First-principles data

Crystal; Symmetry; Case; Method; Result
Ge₃Pd₃PtSi; Pm, monoclinic; +1% (001) biaxial strain; DFT (PBE); "longest Ge–neighbour distance in the first coordination sphere 3.024 angstrom; (001) out-of-plane strain -1.056 %"
GeSi₁₃; Cm, monoclinic; -1.5% (001) biaxial strain; DFT (PBEsol); "longest Ge–neighbour distance in the first coordination sphere 2.389 angstrom; (001) out-of-plane strain 1.001 %"
GeMoSi; Pnma, orthorhombic; -1.2% (001) biaxial strain; DFT (PBEsol); "longest Ge–neighbour distance in the first coordination sphere 2.945 angstrom; (001) out-of-plane strain 0.596 %"
Ge₂NbReSi₂; Cm, monoclinic; +0.5% (001) biaxial strain; DFT (PBEsol); "longest Ge–neighbour distance in the first coordination sphere 2.716 angstrom; (001) out-of-plane strain -0.295 %"
GeSi₅W₃; Fmm2, orthorhombic; -; DFT (PBEsol); longest Ge–neighbour distance in the first coordination sphere 2.658 angstrom
GeNi₃Si₃Ti; Pm, monoclinic; +4.5% (001) biaxial strain; DFT (PBE); "longest Ge–neighbour distance in the first coordination sphere 2.965 angstrom; (001) out-of-plane strain -5.918 %"
Ge₂HfO₈Zr; Pmm2, orthorhombic; -; PBE+D3(BJ); longest Ge–neighbour distance in the first coordination sphere 1.936 angstrom
Ge6STe5; P1; -; DFT (PBEsol); longest Ge–neighbour distance in the first coordination sphere 3.185 angstrom
Ge₂NiPd; Pmn2₁, orthorhombic; -; DFT (PBEsol); longest Ge–neighbour distance in the first coordination sphere 2.880 angstrom
ordered Si₀.₅Ge₀.₅; Imm2, orthorhombic; under uniaxial strain of +1.6% in the [100] direction; DFT (PBEsol); "longest Ge–neighbour distance in the first coordination sphere 2.450 angstrom; ⟨ε⊥⟩ -0.329 %"
CGeSeZn; I2₁2₁2₁, orthorhombic; pressurized to 10 GPa; DFT (PBEsol); "longest Ge–neighbour distance in the first coordination sphere 1.907 angstrom; volumetric change -7.850 %"
ordered CoGe₀.₂₅Si₀.₇₅; P2₁, monoclinic; under uniaxial strain of +1% in the [001] direction; DFT (PBEsol); "longest Ge–neighbour distance in the first coordination sphere 2.819 angstrom; ⟨ε⊥⟩ -0.276 %"
ordered Sn₀.₂₅Ge₀.₇₅Te; Cm, monoclinic; +2.4% (001) biaxial strain; DFT (PBEsol); "longest Ge–neighbour distance in the first coordination sphere 3.253 angstrom; (001) out-of-plane strain -1.932 %"
C₃Ge₅; Amm2, orthorhombic; pressurized to 10 GPa; DFT (PBE); "longest Ge–neighbour distance in the first coordination sphere 2.079 angstrom; volumetric change -8.015 %"
Ge₂Hf₅Si₆W₃; Pmm2, orthorhombic; under uniaxial strain of -1.2% in the [010] direction; DFT (PBEsol); "longest Ge–neighbour distance in the first coordination sphere 3.231 angstrom; ⟨ε⊥⟩ 0.648 %"
ordered Ge₀.₅Si₀.₅O₂; Cmmm, orthorhombic; -; DFT (PBEsol); longest Ge–neighbour distance in the first coordination sphere 1.925 angstrom
Ge₂Ru; Cmce, orthorhombic; -2% (001) biaxial strain; DFT (r2SCAN); "longest Ge–neighbour distance in the first coordination sphere 3.009 angstrom; (001) out-of-plane strain 3.193 %"
GeSi₁₁; Pmm2, orthorhombic; -; DFT (PBEsol); longest Ge–neighbour distance in the first coordination sphere 2.403 angstrom
ordered Ge₀.₅Si₂.₅N₄; Pm, monoclinic; under uniaxial strain of -1.5% in the [001] direction; DFT (PBE); "longest Ge–neighbour distance in the first coordination sphere 1.845 angstrom; ⟨ε⊥⟩ 0.418 %"
GeO₅W; Pmma, orthorhombic; under uniaxial strain of +1% in the [100] direction; DFT (PBE); "longest Ge–neighbour distance in the first coordination sphere 1.997 angstrom; ⟨ε⊥⟩ -0.291 %"
CuGe₃Te₄; Cmmm, orthorhombic; under uniaxial strain of -0.8% in the [001] direction; DFT (PBE); "longest Ge–neighbour distance in the first coordination sphere 3.009 angstrom; ⟨ε⊥⟩ 0.248 %"
Ge3C; C2/m; +2% biaxial strain in the (010) plane; DFT (r2SCAN); "longest Ge–neighbour distance in the first coordination sphere 2.180 angstrom; (010) out-of-plane strain -0.693 %"
ordered Sn₁.₅Ge₂.₅C; Imm2, orthorhombic; +1.5% (001) biaxial strain; DFT (PBE); "longest Ge–neighbour distance in the first coordination sphere 2.640 angstrom; (001) out-of-plane strain -1.334 %"
GeMgO₃; C2/m, monoclinic; -1.5% (001) biaxial strain; DFT (PBEsol); "longest Ge–neighbour distance in the first coordination sphere 1.731 angstrom; (001) out-of-plane strain 1.352 %"